Compound & Symmetry & Case & Theory & Result \\
\hline
wolframite-type scandium tantalate & - & point defect Mo$_{\mathrm{Ta}}$, 1 out of 4 & DD-RSH-CAM & calculated energy gap between occupied and unoccupied states 3.320 eV; net μ$_{spin}$ per cell 1 μB; maximum local spin moment 0.614 μB \\
V2Ru3Ge2 & R3m & (11-20) surface, 4.1 Å film & DFT (PBEsol) & electronic DOS in a window of about ±0.2 eV centered on the Fermi energy 0.895 states/eV per atom \\